Simulation summary

A free-standing 0.42 nm diameter [111] nanowire of Mo3Al (Pm-3n) (8 atoms per repeat, as Al2Mo6, 300 K, current along the wire) was studied in RPBE on rescaled r2SCAN geometries (remark: not checked against measurements; partly reconstructed from the ideal cut), where its ballistic conductance (Fermi level shifted by -0.2 eV) equals 1.19 G₀.